First-principles data

Task: estimate the r2SCAN on r2SCAN+rVV10 geometries result for a free-standing (-111) film of 6 cation layers cut from monoclinic (P21/c) ZrO2 (with 2 H2O taken up on each face, doped with 2 Y for Zr and 1 O vacancy per 44 Å² cell, dopants in the middle layers) (remark: not checked against measurements).
Answer: E_sol vs. Y2O3 (bixbyite, consumed) and ZrO2 (monoclinic, released) 0.704 eV per Y